When a neutral Ga vacancy (site 3 of 3) in Ga3Al2N4P (Cm) (30-atom cell, from the pure elements) is calculated with DFT (LDA) (remark: doubtful: it includes the strain energy of another functional's geometry), the formation enthalpy is 2.76 eV. When neutral interstitial carbon in NbWAl$_6$ (C2/m) (24-atom supercell, referenced to the pure elements) is calculated with DFT-r2SCAN, the formation enthalpy is 1.87 eV. We ran DFT (LDA) on β-quartz GeO$_2$ and found that its electron effective mass m* is 0.40 m0. When KAlSeS (C2) is calculated with HSE06+BSE, the optical reflectivity at a wavelength of 589 nm is 13.42 % and the real part of the complex refractive index at 589 nm is 2.156.